DFT results

Within r2SCAN, ordered Si₀.₅Sn₀.₅ [P3̄m1] (ε = +2% along [112̄0], all other strain components zero) (remark: doubtful) is found to have a computed band gap of 0.27 eV.

Within PBEsol, In4Ga2AlP7 [R3m] (+1% uniaxial strain along [1-100], other dimensions held) is found to have a computed band gap of 0.65 eV.

SrNi3O4 [Cmmm] (on the lattice of SrCu3O4) was studied in PBEsol+U, where its computed band gap equals 0.00 eV.

Rb₄HfSe₄ [I4̄2m] (+1.5% (001) biaxial strain) was studied in vdW-DF, where its computed band gap equals 1.64 eV.

C₂₀H₁₂N₄S₄ [C2/c] (external pressure of 1 GPa) was studied in rVV10, where its computed band gap equals 1.15 eV.

Within HSE06+D3(BJ), C₃H₅N₉ [P1̄] (external pressure of 4.5 GPa) is found to have a computed band gap of 4.29 eV.

Sn₂SeSO₁₀ [C2] (external pressure of 4.5 GPa) was studied in DD-r²SCANH, where its computed band gap equals 6.23 eV.

Within r2SCAN, ScCoNiGe₂ [I4̄m2] is found to have a computed band gap of 0.00 eV.

Within MGGAC, C₁₀H₁₂N₂O₈S₂ [P1̄] is found to have a computed band gap of 4.25 eV.

Within GW (G0W0@r²SCAN), C₇H₃F₂As [P2₁/m] is found to have a computed band gap of 4.17 eV.

CSe₂ [P4₂/mnm] (starting from the P41212 structure) was studied in HSE06+D3, where its computed band gap equals 3.14 eV.

Within PBEsol, L12 Fe₃Ga (+1% uniaxial strain parallel to [110]) is found to have a computed band gap of 0.00 eV.